Formula & System & Method & Remark & Result \\
\hline
C_O point defect close to the interface of amorphous SiO$_2$ on amorphous InGaZnO$_4$ & d$_{int}$ = 2.5 Å (in a-InGaZnO$_4$, from interface #2) & TASK & one site in one model; a metastable level in HSE06; includes a wider rearrangement of the stack; an unsure charge correction; its depth differs with its charge; the same calculation in HSE06 missed its lab check & (+3/+2) charge transition level above the VBM of amorphous InGaZnO$_4$ 1.02 eV \\
C_O point defect close to the interface of amorphous Al$_2$O$_3$ on amorphous InGaZnO$_4$ & d$_{int}$ = 6.9 Å (in a-InGaZnO$_4$, from interface #1) & TASK & one site in one model; the glass itself may hold the carrier; includes a wider rearrangement of the stack; an unsure charge correction; the same calculation in HSE06 missed its lab check & (+6/+4) charge transition level above the VBM of amorphous InGaZnO$_4$ 2.44 eV \\
In_Hf point defect close to the interface of amorphous HfO$_2$ on amorphous InGaZnO$_4$ & layer: amorphous HfO$_2$, distance from interface 1: 2.1 Å, bonded atoms: 7 O & DFT-HSE06 & one site in one model; involves a charge at which the stack's own anions bond to each other; this method missed its lab check & (+1/-1) charge transition level above the VBM of amorphous InGaZnO$_4$ 1.65 eV; CTL (+1/-1) depth below the a-InGaZnO$_4$ CBM 0.97 eV; (+1/-1) charge transition level above the VBM of amorphous HfO$_2$ 1.33 eV; CTL (+1/-1) depth below the a-HfO$_2$ CBM 4.22 eV \\